First-principles data

Within r2SCANh, tetragonal Ba$_{7}$Cu$_{16}$CrO$_{16}$ (space group I$\bar{4}$2m) is found to have a calculated band gap of 2.12 eV.